r²SCAN-L predicts that Ta3Nb9Cr4 in Pm-3m (remark: doubtful: it includes the strain energy of another functional's geometry) has an energy relative to the composition-weighted average of Nb3Cr and Ta3Cr in their Fm-3m forms of 16.67 meV atom⁻¹.